Simulation summary

* AlYI4 in C2/m: LDA volume per atom 37 Å³ per atom
* Al4Ru2Ti3Sc3 in I4/mmm, +6.75% shear deformation between [100] and [001]: PET-MAD-S 1.6 (machine-learned potential) lowest zone-center optical phonon frequency (negative if imaginary) 109.2 cm^-1